crystal & space group & case & functional & D(E) averaged from about 0.2 eV below to about 0.2 eV above E$_{F}$ [states/eV per atom] \\
\hline
BCTa$_{4}$ & I422, #97 & +6.75% shear strain between [001] and [100] & LAK & 0.429 \\